Computed values

At the transition-state theory on ωB97M-V//r2SCAN+rVV10 level, the reaction Ru(chd)(CO)2* + H2 → RuH(CO)2(chd·H)* (and then RuC8H10O2 leaves to the gas) on product state of Ru(chd)(CO)3 → Ru(chd)(CO)2* + CO on amorphous HfO2 with 6.7 OH per nm² (10 Pa gas pressure, 1.19 nm² cell) (remark: not checked against measurements; a higher saddle may lie on the way; a lower path may exist; one patch of a glass that a learned potential made) shows a log10 of the forward rate constant from the adsorbed state (s⁻¹) at 250 °C of 3.7.

According to transition-state theory on r2SCAN+rVV10, the reaction Y(MeCp)3 → Y(MeCp)2* + MeCp* (Y(MeCp)3 = tris(methylcyclopentadienyl)yttrium) at a full inhibitor layer of aniline (bound by aniline → C6H6N* + ½ H2; 4.5 per nm²), less one molecule per cell, on bare TiN(100) (1.78 nm² cell, gas at 10 Pa) (remark: not checked against measurements; a surface atom is drawn up, over an unknown barrier; from a constrained structure, not a true saddle; the final products' energy is unknown; with estimated vibrations) has a common logarithm of the net per-site reaction rate in s⁻¹ at 150 °C, competition from other reactions ignored of -76.9, a common logarithm of the net per-site reaction rate in s⁻¹ at 250 °C, competition from other reactions ignored of -62.7 and a common logarithm of the net per-site reaction rate in s⁻¹ at 350 °C, competition from other reactions ignored of -53.0.